Computed values

Formula; Symmetry; Case; Theory; Result
VW3Cr2B4; C2, No. 5; neutral boron vacancy (Vac_B) (site 1 of 3), 30 atoms per supercell; r2SCAN+SOC; DOS within ~0.4 eV of EF 0.474 states/eV per atom
BaMgZnGa2; I-4m2, No. 119; (100) surface plane, 9.1 Å thick layer; v2-sregTM; electron work function 3.34 eV
Cd4Au4InSn3; P-43m, No. 215; -; PBEsol; DOS within ~0.4 eV of EF 0.339 states/eV per atom
HfTaN2; P-3m1; -; r2SCAN; "DOS within ~0.2 eV of EF 0.394 states/eV per atom; mean carrier speed at the Fermi energy 5.029 10⁵ m/s"